Task: estimate the RPBE//rev-vdW-DF2 result for the reaction Ni(EtCp)2* + H* → Ni(EtCp)* + EtCpH* on Si-terminated NiSi2(111) (EtCpH: 1-ethylcyclopentadiene) (remark: this method puts whole depositions too far uphill).
Answer: surface reaction energy ΔE, each adsorbate in its own cell -1.48 eV

Task: estimate the RPBE//rev-vdW-DF2 result for the reaction CH3C(CH3)CH3* → CH3C(CH2)CH3* + H* on Ru(10-15) (remark: not checked against measurements).
Answer: surface reaction energy ΔE, each adsorbate in its own cell -0.71 eV

Q: What does r²SCAN+rVV10 give for the reaction O-H* + Mo(NtBu)2(NMe2)2 → O-Mo(NtBu)2(NMe2)* + HNMe2 (Mo(NtBu)2(NMe2)2 = bis(tert-butylimido)bis(dimethylamido)molybdenum) at a full inhibitor layer of ethanol (bound by EtOH + OH* → C2H5O* + H2O; 5.4 per nm²), less one molecule per cell, on amorphous Al2O3 with 7.2 OH/nm² (1.11 nm² cell) (remark: not checked against measurements; one patch of a glass that a learned potential made; the slab has a lower form)?
A: The reaction energy from the separated reactants to the adsorbed products is 0.56 eV and the reaction energy from the separated reactants to the separated products is 1.05 eV.

Task: estimate the optB88-vdW//rev-vdW-DF2 result for the reaction CCHCCHC* → CHCCHC* + C* on Rh(111) (remark: not checked against measurements).
Answer: surface reaction energy ΔE, each adsorbate in its own cell 0.00 eV

Task: estimate the r²SCAN+rVV10//rev-vdW-DF2 result for the reaction MoH2Cp2* → MoH2(cyclo[CCHCHCHCH])(Cp)* + H* on Si-terminated tetragonal MoSi2(112) (remark: this method puts whole depositions too far uphill).
Answer: surface reaction energy ΔE, each adsorbate in its own cell -1.24 eV

Q: What does HSE06-D3(BJ)//r²SCAN+rVV10 give for the etch step (*Si)SiF3 + F2(g) → *SiF + SiF4(g) (F2 breaking the last Si-Si back bond; once the site has reacted with 2 F2) on Si(100) 2×1 with both atoms of every dimer bearing one F (1.18 nm² cell) (remark: not checked against measurements)?
A: The reaction energy from the separated reactants to the separated products is -7.65 eV.

Task: estimate the r²SCAN on r²SCAN+rVV10 geometries result for the reaction Si-O + HCl → Si-Cl + H-O of one molecule with one Si-O bond in organosilicate glass (SiCOH) with one methyl group to each Si (modelled as Si22C22O33H66) (at one 1.61 Å bond picked as typical, with the attacked Si bonded to 3 O and 1 C, and the leaving O to 2 Si at an angle of 149° to the bond) (remark: the same calculation in r2SCAN+rVV10 missed its lab check on reaction energies; the glass is a bond-switching model).
Answer: energy change on reaction, starting from the free gas and the gas-free glass (negative when favoured) 0.69 eV

Task: estimate the optB88-vdW//rev-vdW-DF2 result for CH3CC* → CH3C* + C* on Al-terminated γ-TiAl(110) (remark: not checked against measurements).
Answer: surface reaction energy ΔE, each adsorbate in its own cell 0.05 eV

Task: estimate the r²SCAN+rVV10//rev-vdW-DF2 result for the reaction Ti(N(CH3)2)3(Cp)* → Ti(N(CH3)2)2(Cp)* + N(CH3)2* on Si-terminated C54-TiSi2(111) (remark: this method puts whole depositions too far uphill).
Answer: surface reaction energy ΔE, each adsorbate in its own cell -1.00 eV

Task: estimate the r²SCAN+rVV10//rev-vdW-DF2 result for the reaction Mo(CH3)Cp2Cl* + H* → MoCp2Cl* + CH4* on Mo(110) (remark: this method puts whole depositions too far uphill).
Answer: surface reaction energy ΔE, each adsorbate in its own cell 0.57 eV

Q: What does r²SCAN+rVV10 give for the reaction Hf(OtBu)4 → Hf(OtBu)3* + OtBu* (Hf(OtBu)4 = tetrakis(tert-butoxo)hafnium) at a full inhibitor layer of ethanol (bound by EtOH → C2H5O* + ½ H2; 4.7 per nm²), less one molecule per cell, on clean (111) surface of copper (1.48 nm² cell) (remark: not checked against measurements; a product has no bond to the surface, and might desorb; includes a rearrangement of the surface; the inhibitors move aside, over an unknown barrier)?
A: The reaction energy from the separated reactants to the adsorbed products is -1.08 eV.

Task: estimate the r²SCAN+rVV10 result for the reaction O-H* + RuCp2 → O-Ru(C5H5)* + CpH (RuCp2 = bis(cyclopentadienyl)ruthenium) at a full inhibitor layer of butylphosphonic acid (bound by BuPO3H2 + OH* → PC4H10O3* + H2O; 3.4 per nm²), less one molecule per cell, on amorphous SiO2 with 4.1 OH per nm² (1.45 nm² cell) (remark: not checked against measurements; one patch of a glass that a learned potential made; the separated products may be too high; the slab has a lower form).
Answer: reaction energy from the separated reactants to the separated products 2.03 eV